DFT results

coherently strained Si₀.₅Ge₀.₅ on (001) silicon, Ge atom (bonded to 3 Si at 2.38 to 2.42 Å and 1 Ge at 2.43 Å; 3.8 Å from the defect's centre; 0.7 Å into the Si0.5Ge0.5 from the interface) at a Ge vacancy (charge -1; spin moment 1 μB; 3.5 Å into the Si0.5Ge0.5 from the interface) in a stack / PBEsol ΔSCF on HSE06 geometries (remark: atoms' shifts narrowly missed their lab check; one small model of the interface; the mean of any spin-split line) / Ge 2p XPS chemical shift relative to the average binding energy inside defect-free Si₀.₅Ge₀.₅: -0.32 eV